{"formula": "NiMoO3F", "sg": "Cc, monoclinic", "xc": "r2SCAN+U", "density ρ [g/cm3]": 5.54}
{"formula": "LiCuGe", "sg": "Pnma, orthorhombic", "xc": "r2SCAN", "density ρ [g/cm3]": 5.30, "energy above the lowest-energy combination of other phases [meV/atom]": 45, "E_coh [eV/atom]": 3.31, "N(EF) [per eV per atom]": 0.23}
{"formula": "CaO", "sg": "F-43m", "xc": "r2SCAN", "density ρ [g/cm3]": 2.64, "E_coh [eV/atom]": 5.43, "measured": "CaO (Fm-3m): density 3.32 g/cm³ (theoretical density), cohesive energy 257 kcal/mol, or 5.57 eV per atom"}
{"formula": "KBrF2", "sg": "P4/mmm, tetragonal", "xc": "r2SCAN+rVV10", "density ρ [g/cm3]": 3.17, "energy above the lowest-energy combination of other phases [meV/atom]": 47, "E_coh [eV/atom]": 2.88}